Simulation summary

(012) TaYN2 surface [Pnma]
functional: r2SCAN
work function Φ: 2.8 eV

(211) Pt4Rh4Nb surface [I4/mmm]
functional: r2SCAN
work function Φ: 4.7 eV

(110) SnGaCo2 surface [Fm-3m]
functional: r2SCAN
work function Φ: 4.5 eV

(10-12) PtMn3 surface [P63/mmc]
functional: r2SCAN
work function Φ: 4.1 eV